Crystal  System  Method  Remark  ¹⁷O C_Q [MHz]
melt-quenched amorphous InGaZnO4 (quench rate 270 K/ps)  O atom (bonded to 2 In, 1 Ga and 1 Zn; 3.43 Å from the defect) at interstitial H (charge -1; as a hydroxyl; nearest metals In at 2.5 Å, In at 2.5 Å, In at 2.8 Å, Zn at 2.8 Å and In at 3.0 Å)  LAK on r2SCAN geometries  such values missed their lab check; a learned potential made the glass; metals trap two of the electrons, and in HSE06 such forms are almost never as stable as charge +1  -2.91